At the mTASK level, CsTlIn<sub>2</sub>I<sub>4</sub> [No. 10] (remark: doubtful) shows a hole effective mass (harmonic mean over directions) of 1.432 m_0.
According to EAM (force field), Pt<sub>8</sub>AgAu [No. 10] has a transverse sound velocity v<sub>t</sub> of the polycrystalline aggregate of 1.581 km s⁻¹ and a Debye temperature Θ<sub>D</sub> from the average sound velocity of 214.2 K.
At the PBEsol level, L11 PtPd shows a Debye temperature Θ<sub>D</sub> from the average sound velocity of 277.2 K.
At the PBEsol level, TiAuSi2 [P4/mmm] (on the lattice of TiAuAl2) shows a calculated band gap of 0.00 eV.